Computed values

According to rev-vdW-DF2, Al(N(CH3)2)(EtCp) adsorbed on Al/Co-terminated CoAl(110) (remark: this method missed its lab check) has a formation energy (against Al(s), CH4(g), NH3(g) and H2(g)) of 5.73 eV.

According to PBEsol on r2SCAN geometries, scandium on an aluminum site at an antiphase domain boundary lying on (110) in AlAs (space group F-43m) (after sliding sideways from the ideal structure, charge 0) (remark: not checked against measurements; the reference site may not be converged) has a segregation energy (on the site nearest the fault plane, negative if bound) of 0.682 eV and a segregation energy (on the lowest site near the fault, negative if bound) of -0.125 eV.